Calculated properties

ordered Ta₀.₇₅Nb₀.₂₅W (Pmm2); WC; D(E) averaged from about 0.2 eV below to about 0.2 eV above EF: 0.928 states/eV per atom